Computed values

[HISS] BiY2O2 (I4/mmm, tetragonal), uniaxial [100] strain of +1.5%: volume = 20.2 Å³ per atom
[r²SCAN] Si5C3 (I-42m, tetragonal), uniaxial [001] strain of +3%: volume = 12.6 Å³ per atom
[PBEsol] InAl2As2Bi (P3m1, trigonal): volume = 27.5 Å³ per atom
[GFN1-xTB (tight binding)] Al5GaP5As (Cm, monoclinic): volume = 21.6 Å³ per atom
[PBEsol] Au2HgSnS3Te (Cm): volume = 25.6 Å³ per atom
[r²SCAN+rVV10] ZnAgCu2 (P4/mmm, tetragonal): volume = 13.2 Å³ per atom
[PET-OMat-S (machine-learned potential)] AgCsC2 (P4/mmm, tetragonal): volume = 31.9 Å³ per atom
[PET-MAD-S 1.6 (machine-learned potential)] half-Heusler CdLiSb: volume = 24.8 Å³ per atom